| Formula | Space group | Case | Theory | Result | lab value |
|---|---|---|---|---|---|
| Hf2ZrO6 | P42/mnm | (110) surface | r2SCAN | ionization energy 7.14 eV | - |
| K₅Tl(CN₂)₃ | P1 | - | r2SCAN | K_0 32 GPa | - |
| AgSbS2 | Pnma | - | r²SCAN+D4 | G-modulus 12 GPa; elastic modulus (E) 33 GPa | - |
| L10 NbIr | - | - | r2SCAN | mass density 14.95 g/cm3; energy relative to competing phases -1 meV/atom; E_coh 7.37 eV per atom; DOS(E_F) 0.75 per eV per atom | density = 15.2 g/cm³ (L1_0) |